DFT results

ZrIn3 (space group I4/mmm), (001) biaxial strain, ε = +2.4% by DFT-r2SCAN -> lattice parameter a 4.357 Å, c lattice constant 9.738 Å, density 7.826 g cm⁻³, average nearest-neighbor distance ⟨dNN⟩ 3.081 Å, minimum distance from In to its nearest neighbors 3.081 Å, maximum distance from In to its first-shell neighbors 3.267 Å; vs experiment: unstrained ZrIn3 (TiAl3 type (DO22), I4/mmm): a = 4.24 Å (high-temperature form)